Within HSE06 ΔSCF on r2SCAN+rVV10 geometries, a surface Mg atom (bonded to 5 O; 1.1 Å below the adsorbate-free surface's top heavy atom; one of 2 alike) beside intact adsorbed SiCl4 on hydroxylated (111)-oriented MgO slab with 13.1 bridged OH groups per nm² (adsorbed at an areal density of 1.09/nm²) (remark: its lab check passed, but had no case like this; its calibration, in a metal, may not carry over; a bond of the surface opens) is found to have a Mg 2p3/2 core-level binding energy (CLBE, from the surface's pre-adsorption vacuum level, aligned to one measured peak) of 51.89 eV.